Hf1 Pt1 S2 Se2 (space group P-3m1), temperature: 300; r2SCAN+D4; maximum over directions of the lattice thermal conductivity (LTC) at 300 K using r²SCAN with a dispersion correction 40.0 W m⁻¹ K⁻¹; κ_lat along the lowest-conductivity axis (T = 300 K, BTE, r²SCAN) 0.85 W m⁻¹ K⁻¹; lattice thermal conductivity anisotropy κ_max/κ_min at 300 K (dispersion-corrected r2SCAN) 47.1; average lattice thermal conductivity κL at 300 K without isotope scattering (Boltzmann transport equation, r2SCAN) 28.19 W m⁻¹ K⁻¹; r2SCAN+vdW average phonon linewidth-to-frequency ratio at 300 K 1.3 %; Wigner coherence term as a fraction of the total lattice thermal conductivity at 300 K (r2SCAN, Boltzmann transport) 0.0 %